First-principles data

With DFT (LDA), we obtain for ZrGeSiO6 [P2] a computed VBM–CBM gap of 4.41 eV.

With DFT-PBE, we obtain for Be2YN2Cl [P-6m2, no. 187] (-1.6% biaxial strain parallel to (0001)) an energy relative to the unstrained structure of 7.035 meV atom⁻¹ and an average in-plane stress (tensile positive) of -5.721 GPa.